First-principles data

r2SCAN predicts that S migration by the interstitial mechanism in Ni2Al3 [P-3m1] (at rest S takes a site of Ni and pushes that atom out, at the highest saddle for diffusion within the (001) plane, S next to 5 Ni and 4 Al, host Al displaced off the lattice sites) has a closest S-Ni contact of 2.22 Å, a closest S-Al contact of 2.59 Å, an off-center displacement of S from the vacancy at the nearest ideal Al site of 0.32 Å and a S hop length of 1.44 Å.